Calculated properties

Compound	Symmetry	Functional	Remark	V/N [Å³ per atom]
trigonal Cu2Pt	P-3m1	LDA	-	12.4
rhombohedral RuCl2F6	R-3	r2SCAN+D3(BJ)	doubtful	16.0